Computed values

PbSe2 in I4/mcm, no. 140
functional: r2SCAN+rVV10
shear modulus G: 22 GPa
elastic modulus (E): 59 GPa

Be2GeSiN4 in Pc, no. 7
functional: DFT-r2SCAN
formation energy per atom: -1.08 eV per atom

MgHf2N3 in Pnma, neutral N vacancy
functional: DFT-r2SCAN
change in net magnetic moment per vacancy: 0.00 μ_B

Cd4TeSe3 in I-42m, no. 121
functional: DFT-r2SCAN
r2SCAN-calculated ε_inf: 6.83

SmAgO2(01-12) surface in R-3m, no. 166
functional: the study of adsorption in HSE06 (starting from r2SCAN's structures)
hydrogen adsorption energy calculated with the HSE06 hybrid functional: 0.14 eV

Er2Cu11Ga6(11-20) surface in R-3m, no. 166, slab: large
functional: RPBE
RPBE ΔE_ads(*S): -2.23 eV

Cd2Ga2Se5 in P21, no. 4
functional: DFT-r2SCAN
formation energy per atom: -0.75 eV per atom

La11ScIn8Ga12O48 in C2, no. 5
functional: r2SCANh
computed energy band gap: 4.36 eV

CaTi5O11 in P21/c
functional: DFT-r2SCAN
volume: 11.6 Å3/atom

TaRe2B(010) surface in Cmcm, no. 63
functional: RPBE
RPBE ΔE_ads(*N): -1.96 eV

In3Al8Sb13 in P1, no spin
functional: HSEsol
computed energy band gap: 0.38 eV

PdNb2O6(100) surface in C2/c, no. 15
functional: r2SCAN+U+rVV10
surface energy σ: 0.53 J/m²

Hf4BeN2 in Cmcm, no. 63
functional: DFT-r2SCAN
shear modulus G: 131 GPa
elastic modulus (E): 321 GPa

Gd2NiRh in Pmc21, no. 26
functional: DFT-r2SCAN
volume: 21.0 Å3/atom

PbTiO4 in I41md
functional: G0W0 with spin-orbit coupling
computed energy band gap: 2.42 eV

MnFe2Ge3 in Cmmm
functional: DFT-r2SCAN
specific surface energy of the easiest face in its most favourable termination: 0.94 J/m²
work function of the most stable termination of the lowest-energy surface: 4.98 eV